Simulation summary

Task: estimate the r²SCAN result for monoclinic PtPdV6Si4 in Pm.
Answer: density of states N(E) averaged over approximately E_F ± 0.4 eV 0.657 states/eV per atom

Q: What does r²SCAN give for rhombohedral Sc4RhLi2Ga in R-3m?
A: The density of states N(E) averaged over approximately E_F ± 0.2 eV is 0.697 states/eV per atom.

Task: estimate the r2SCAN+D3(BJ) result for Hf2ReS3Se3 in Cm (-0.5% biaxial strain in the (001) plane).
Answer: maximum first-shell bond length around sulfur 2.603 Å and strain perpendicular to the (001) plane 0.186 %

Task: estimate the LDA result for ScW5 in C2/m.
Answer: theoretical energy band gap 0.0 eV

Q: What does rVV10 give for hexagonal Kr (krypton) in P63/mmc?
A: The atomic volume is 42 Å3/atom.

Task: estimate the HSE result for wolframite indium niobate.
Answer: theoretical E_g^dir 4.941 eV and median optical transition energy 8.857 eV

Q: What does HSE give for LiMgLa2Co2Si4 in C222?
A: The max. atomic spin moment m_s is 1.863 μB.

Q: What does optPBE-vdW give for monoclinic VAu2Ag6 in C2/m (remark: not the ground state; doubtful: it includes the strain energy of another functional's geometry)?
A: The ΔH_f is 0.1 eV per atom.

Task: estimate the rVV10 result for orthorhombic C2N2O2Se in Pnma (1 GPa).
Answer: atomic volume 14 Å3/atom

Task: estimate the GGA-PBEsol result for rhombohedral Ni2PdIn4 in R-3m.
Answer: ΔH_f -0.1 eV per atom

Task: estimate the r2SCAN+rVV10 result for Sn3Si3C4Ge2 in P3m1 (at 2 GPa).
Answer: atomic volume 16 Å3/atom

Q: What does r2SCAN+rVV10 give for monoclinic C3H6WN2O6 in P21/m?
A: The ΔH_f is -0.6 eV per atom.

Q: What does MACE-MPA-0 (machine-learned potential) give for Y3IrZn2 in P4/mmm?
A: The G_H is 35.81 GPa, the polycrystalline Young's modulus (Hill) is 92.61 GPa, the C11 is 120.5 GPa, the C12 is 66.63 GPa, the C13 is 55.06 GPa and the C33 is 89.22 GPa.

Task: estimate the r²SCAN result for tetragonal Mo5Ni4 in I4/mmm.
Answer: theoretical energy band gap 0.0 eV

Q: What does GGA-PBEsol give for cubic Pt3O4 (platinum(II,IV) oxide) in Pm-3n (uniaxially strained by -1.5% along [001])?
A: The atomic volume is 12 Å3/atom.

Task: estimate the r²SCAN result for trigonal Sc2TiP3 in P-3m1.
Answer: density of states N(E) averaged over approximately E_F ± 0.2 eV 0.357 states/eV per atom

Task: estimate the GGA-PBEsol result for BaScAuTe3 in Cmcm.
Answer: ΔH_f -1.1 eV per atom

Q: What does HSE give for rhombohedral LaCr2AlO6 in R3 (remark: not the ground state)?
A: The magnetization M is 0.6 Bohr magnetons per atom.

Task: estimate the HSE result for cubic RhPt3 in Pm-3m.
Answer: density of states N(E) averaged over approximately E_F ± 0.2 eV 1.365 states/eV per atom and mean carrier speed at the Fermi energy 3.868 10⁵ m/s

Task: estimate the DSH result for WMoAs2Br2 in P3m1 (+2% biaxial strain in the (0001) plane).
Answer: theoretical energy band gap 0.9 eV

Q: What does PET-OMat-S (machine-learned potential) give for orthorhombic B3AlN4 in Amm2?
A: The bulk modulus K is 296 GPa.

Task: estimate the GGA-PBEsol result for orthorhombic Sc3CoAg2 in Cmmm (ε_biax = +1.2% in the (001) plane).
Answer: density of states N(E) averaged over approximately E_F ± 0.4 eV 0.787 states/eV per atom, strain energy 1.749 meV per atom and average in-plane stress (σ_xx + σ_yy)/2 (tensile > 0) 1.481 GPa

Q: What does EV93 give for tetragonal Pb2CdSnS4 in I4/mmm?
A: The theoretical energy band gap is 0.0 eV.

Task: estimate the GGA-PBEsol result for Lu2Zr2S7 in Fd-3m (on the lattice of La2Zr2S7).
Answer: bulk modulus K 61 GPa